Simulation summary

Compound, Space group, System, Theory, Remark, Result
SnNbS2Se2, "Cm, monoclinic", "free-standing 2D crystal, layer count 2", PBE+D3(BJ), -, mean distance to the nearest neighbour 2.526 Å; height between the outermost atoms 8.949 Å; mean spacing of the layers 5.781 Å
GaNiTi, "P-62m, hexagonal", -, DFT (r2SCAN), -, density of states within about 0.2 eV of the Fermi level 0.543 states/eV per atom
InYN2(001) surface, "I4_1/amd, tetragonal", film thickness 9.3 Å, DFT (LDA), doubtful: it includes the strain energy of another functional's geometry, surface energy 1.3 J/m2
Pd3Ir, "P2_1/m, monoclinic", -, DFT-PBEsol, -, volume 14 Å³/atom